Calculated properties

formula & symmetry & system & functional & remark & result \\
\hline
HfO6TiV & P3m1 & 15 GPa & PBEsol+U & - & density of states within about 0.2 eV of the Fermi level 0.231 states/eV per atom; spin polarisation near the Fermi level 100 %; largest spin moment on one atom 1.087 μB \\
Fe2Mn & P-3m1 & -3% biaxial (0001) strain at constant perpendicular cell length & r2SCAN & - & density of states within about 0.2 eV of the Fermi level 0.828 states/eV per atom; spin polarisation near the Fermi level 50.88 %; largest spin moment on one atom 2.361 μB \\
RhAgSi2 & Pmn21 & at 6 GPa & r2SCAN & - & density of states within about 0.2 eV of the Fermi level 0.299 states/eV per atom \\
Al2Ni & I4/mmm & +2.25% [001]/[100] shear strain & PBE & - & density of states within about 0.2 eV of the Fermi level 0.259 states/eV per atom; mean Fermi velocity 8.126 10⁵ m/s; energy relative to the unstrained cell 2.275 meV/atom; shear stress 2.388 GPa \\
CoGe4Ni3 & Pm & - & WC & - & density of states within about 0.2 eV of the Fermi level 0.332 states/eV per atom \\
CoCu & P3m1 & biaxial ε_∥ = +1%, (0001) plane & PBEsol & - & density of states within about 0.2 eV of the Fermi level 0.789 states/eV per atom; spin polarisation near the Fermi level -56.24 %; largest spin moment on one atom 1.688 μB \\
B2 LuAu & Pm-3m & +3% biaxial strain in the (001) plane, other dimensions held & PBEsol & - & density of states within about 0.2 eV of the Fermi level 0.501 states/eV per atom; mean Fermi velocity 6.990 10⁵ m/s; mean in-plane stress, positive in tension 5.817 GPa \\
Co2Hf & Fd-3m & 12 GPa & LDA & - & density of states within about 0.2 eV of the Fermi level 1.174 states/eV per atom \\
hexagonal close-packed palladium & - & - & PBEsol & - & density of states within about 0.2 eV of the Fermi level 2.358 states/eV per atom \\
Au3Ir3Mn2 & P-4m2 & - & r2SCAN & - & density of states within about 0.2 eV of the Fermi level 0.723 states/eV per atom; spin polarisation near the Fermi level 36.58 %; largest spin moment on one atom 3.982 μB \\
shandite-type Ni3Sn2S2 & R-3m & -0.5% biaxial strain in the (10-10) plane & PBEsol & - & density of states within about 0.2 eV of the Fermi level 0.498 states/eV per atom; energy relative to the unstrained cell 0.425 meV/atom; mean in-plane stress, positive in tension -0.828 GPa \\
B27 titanium monosilicide & - & biaxial ε_∥ = -0.75%, (001) plane & PBE & - & density of states within about 0.2 eV of the Fermi level 0.315 states/eV per atom; energy relative to the unstrained cell 1.900 meV/atom; mean in-plane stress, positive in tension -2.442 GPa \\
HfO4W & Cmmm & -3% strain along the [001] axis, no transverse cell relaxation & PBEsol & - & density of states within about 0.2 eV of the Fermi level 0.645 states/eV per atom \\
NbVZn6 & P4/mmm & - & PBE & - & density of states within about 0.2 eV of the Fermi level 0.446 states/eV per atom \\
arsenic (As) & Pm-3m & - & SCAN & doubtful & density of states within about 0.2 eV of the Fermi level 0.410 states/eV per atom \\
N2Ti2Zn & P4mm & - & RPBE & - & density of states within about 0.2 eV of the Fermi level 0.528 states/eV per atom \\
CoPtCu6 & P-6m2 & - & LDA & - & density of states within about 0.2 eV of the Fermi level 0.848 states/eV per atom; spin polarisation near the Fermi level -58.33 %; largest spin moment on one atom 1.334 μB \\
Ti2SiGe & Pmmm & +1.5% biaxial strain in the (001) plane & MS2 & - & density of states within about 0.2 eV of the Fermi level 0.523 states/eV per atom \\
C3Ga2Hg3In & P-62m & - & r2SCAN & doubtful & density of states within about 0.2 eV of the Fermi level 0.167 states/eV per atom \\
MoSi2Ti & Pmc2_1 & biaxial ε_∥ = +2.25%, (100) plane & PBE & - & density of states within about 0.2 eV of the Fermi level 0.824 states/eV per atom; energy relative to the unstrained cell 9.059 meV/atom; mean in-plane stress, positive in tension 3.711 GPa \\
MoReS4 & P-6m2 & - & rVV10 & - & density of states within about 0.2 eV of the Fermi level 0.563 states/eV per atom \\
Se2TaTe2W & - & two-dimensional crystal & RPBE & - & density of states within about 0.2 eV of the Fermi level 0.385 states/eV per atom \\
rock-salt TaC & Fm-3m & - & PBE+SOC & - & density of states within about 0.2 eV of the Fermi level 0.322 states/eV per atom; mean Fermi velocity 9.389 10⁵ m/s \\
InLiO & P4/mmm & - & AM05 & - & density of states within about 0.2 eV of the Fermi level 0.154 states/eV per atom \\
Fe3Ni5Zn2 & P4/mmm & +1.5% biaxial (001) strain at constant perpendicular cell length & PBE & - & density of states within about 0.2 eV of the Fermi level 0.630 states/eV per atom; spin polarisation near the Fermi level -42.42 %; largest spin moment on one atom 2.730 μB; energy relative to the unstrained cell 5.083 meV/atom; mean in-plane stress, positive in tension 4.939 GPa \\
NTaV & P4/nmm & - & PBEsol & - & density of states within about 0.2 eV of the Fermi level 0.412 states/eV per atom; shear modulus (Hill average) 165.5 GPa; Young's modulus (Hill average) 419.8 GPa; elastic constant C11 536.1 GPa; elastic constant C12 229.8 GPa; elastic constant C13 174.4 GPa \\
IrCo & R-3m & - & LDA & not the ground state & density of states within about 0.2 eV of the Fermi level 1.488 states/eV per atom; mean Fermi velocity 3.793 10⁵ m/s; spin polarisation near the Fermi level -3.98 %; largest spin moment on one atom 1.273 μB \\
molybdenum mononitride (MoN) & P6_3/mmc & 8 GPa & PBE & - & density of states within about 0.2 eV of the Fermi level 0.380 states/eV per atom \\
GdScSi4 & I-4m2 & lattice fixed to that of GdYSi4 & PBEsol & - & density of states within about 0.2 eV of the Fermi level 0.494 states/eV per atom; spin polarisation near the Fermi level -13.23 %; largest spin moment on one atom 6.719 μB \\
NbSi6V2 & C222 & - & rev-vdW-DF2 & - & density of states within about 0.2 eV of the Fermi level 0.516 states/eV per atom \\
Li2MnCoP2 & P-4m2 & +1% biaxial strain in the (001) plane, other dimensions held & r2SCAN+rVV10 & - & density of states within about 0.2 eV of the Fermi level 0.475 states/eV per atom; energy relative to the unstrained cell 1.958 meV/atom; mean in-plane stress, positive in tension 2.307 GPa \\
ordered W0.5Mo0.5 & R-3m & 12 GPa & PBEsol & - & density of states within about 0.2 eV of the Fermi level 0.748 states/eV per atom; mean Fermi velocity 7.021 10⁵ m/s \\